Calculated properties

Nb2SC MAX phase (space group P63/mmc) | PBE (remark: doubtful: it includes the strain energy of another functional's geometry) | formation energy per atom: -0.86 eV atom⁻¹
ZrAgZnC2 (space group I-4m2) | PET-OMAD-S (machine-learned potential) | formation energy per atom: 0.52 eV atom⁻¹
InS (space group P-6m2) | LDA (remark: doubtful: it includes the strain energy of another functional's geometry) | formation energy per atom: -0.59 eV atom⁻¹; vs measured: InS (Pnnm): formation enthalpy = -133.9 kJ/mol (298 K)
LiScO2 (space group R-3m) | PBEsol | formation energy per atom: -3.06 eV atom⁻¹
ordered Sn0.5Ge0.25Si0.25 (space group Pmm2) | PBEsol+SOC (remark: doubtful: it includes the strain energy of another functional's geometry) | formation energy per atom: 0.11 eV atom⁻¹
Hf2GeO6 (space group P-3m1) | optB88-vdW (remark: doubtful: it includes the strain energy of another functional's geometry) | formation energy per atom: -2.92 eV atom⁻¹
Co2NiGe6 (space group P-3m1) | MS2 (remark: doubtful: it includes the strain energy of another functional's geometry) | formation energy per atom: -0.21 eV atom⁻¹
Hf2Si3C5 (space group R3m) | r²SCAN (remark: doubtful: it includes the strain energy of another functional's geometry) | formation energy per atom: 0.36 eV atom⁻¹
SnSi6Ge7 (space group R3m) | PBEsol | formation energy per atom: 0.05 eV atom⁻¹
Sn2ZrMo2S10 (space group P-3m1) | LDA (remark: doubtful: it includes the strain energy of another functional's geometry) | formation energy per atom: -0.83 eV atom⁻¹
ordered Mg0.5Zn0.5GeO3 (space group R3) | PBE | formation energy per atom: -1.74 eV atom⁻¹
ordered In0.75Ga0.25Se0.5S0.5 (space group P3m1) | PET-MAD-S 1.6+D3(BJ) (machine-learned potential) | formation energy per atom: -0.71 eV atom⁻¹
ordered Sc0.5Ga0.5N (space group Imma) | PBEsol | formation energy per atom: -1.08 eV atom⁻¹
TaWRe2P4 (space group Amm2) | PBEsol | formation energy per atom: -0.47 eV atom⁻¹
Cd2SeTe (space group R3m) | PET-OMat-S (machine-learned potential) | formation energy per atom: -0.53 eV atom⁻¹
Zr2TiN3 (space group P2/m) | PBE (remark: doubtful) | formation energy per atom: -1.70 eV atom⁻¹
Pb3SSeTe (space group P3m1) | MS2 | formation energy per atom: -0.46 eV atom⁻¹
NiCu (space group Cmmm) | LDA | formation energy per atom: 0.05 eV atom⁻¹
CdV2O4 (space group I41/a) | PBE+U | formation energy per atom: -2.24 eV atom⁻¹
ordered CsTa0.5Nb0.5O3 (space group Pmm2) | WC (remark: doubtful: it includes the strain energy of another functional's geometry) | formation energy per atom: -2.74 eV atom⁻¹
V2Mn3CoGa2 (space group R3m) | PBEsol | formation energy per atom: -0.31 eV atom⁻¹
ordered CsHgSbSe0.5S2.5 (space group Cm) | PBE+D3(BJ) (remark: doubtful: it includes the strain energy of another functional's geometry) | formation energy per atom: -0.55 eV atom⁻¹
Cd2Bi (space group P6/mmm) | PBE | formation energy per atom: 0.12 eV atom⁻¹
ordered Hf0.5Zr0.5SiO4 (space group P2) | PBE | formation energy per atom: -2.90 eV atom⁻¹
TiNb2Mo5 (space group Cm) | PBE | formation energy per atom: -0.10 eV atom⁻¹
Bi4PO4Br (space group C2/m) | PBE | formation energy per atom: -0.87 eV atom⁻¹
Pb2TiSnO6 (space group P4/mmm) | r²SCAN | formation energy per atom: -2.11 eV atom⁻¹
CdZnS2 (space group P3m1) | PBE (remark: doubtful: it includes the strain energy of another functional's geometry) | formation energy per atom: -0.70 eV atom⁻¹
TiNF (space group F-43m) | vdW-DF-C09 | formation energy per atom: -2.26 eV atom⁻¹
ordered Ge0.875Sn0.125 (space group Amm2) | PBE | formation energy per atom: 0.04 eV atom⁻¹
M'-LuTaO4 (space group P2/c) | PBEsol | formation energy per atom: -3.40 eV atom⁻¹
SbBN2 (space group R3m) | RPBE (remark: doubtful: it includes the strain energy of another functional's geometry) | formation energy per atom: 0.54 eV atom⁻¹